Computed values

At the LDA level, SrSiP in P4/nmm shows a DOS near E_F (about ±0.2 eV) of 0.299 states/eV per atom.

According to optB88-vdW, PdSn₂ in Pnnm has a DOS near E_F (about ±0.2 eV) of 0.447 states/eV per atom.

At the vdW-DF-cx level, TaMo₄ in I4/mmm shows a DOS near E_F (about ±0.2 eV) of 0.443 states/eV per atom.

At the optB86b-vdW level, ordered Mg₀.₅Zn₀.₅Sr in Fm3̄m shows a DOS near E_F (about ±0.2 eV) of 0.743 states/eV per atom and a ⟨v_F⟩ of 4.565 10⁵ m/s.

At the PBEsol level, Au₄Al in Cmmm shows a DOS near E_F (about ±0.2 eV) of 0.294 states/eV per atom, a polarization-averaged intraband plasma energy of 7.412 eV and a directionally averaged resistivity–mean free path product of 10.39 10⁻¹⁶ Ω m².

According to r2SCAN+SOC, LaAgAu₂ in I4/mmm has a DOS near E_F (about ±0.2 eV) of 0.420 states/eV per atom and a ⟨v_F⟩ of 6.059 10⁵ m/s.

According to PBEsol, ordered Sn₀.₂₅Si₀.₂₅Ge₀.₅ in R3m has a DOS near E_F (about ±0.2 eV) of 0.056 states/eV per atom.

According to optB88-vdW, TiMoSi2C4 in P3m1 (at 12 GPa) has a DOS near E_F (about ±0.2 eV) of 0.259 states/eV per atom.

At the r2SCAN+SOC level, InGa₃Sb₂As₂ in R3m shows a DOS near E_F (about ±0.2 eV) of 0.016 states/eV per atom.

According to AM05, TiRh₂Al₃ in P4/mmm (-0.75% (001) biaxial strain) has a DOS near E_F (about ±0.2 eV) of 0.415 states/eV per atom, a strain energy of 1.041 meV atom⁻¹ and a mean in-plane normal stress in the tension-positive convention of -1.462 GPa.

According to HISS, ZrNiCuSi₂ in I4̄m2 (-2.4% uniaxial strain parallel to [100]) has a DOS near E_F (about ±0.2 eV) of 0.180 states/eV per atom, a strain energy of 5.419 meV atom⁻¹ and an axial stress under uniaxial loading (tensile positive) of -5.176 GPa.

At the PBEsol level, L21 YAg₂In shows a DOS near E_F (about ±0.2 eV) of 0.344 states/eV per atom, a ⟨v_F⟩ of 7.281 10⁵ m/s, a polarization-averaged intraband plasma energy of 4.886 eV and a directionally averaged resistivity–mean free path product of 15.30 10⁻¹⁶ Ω m².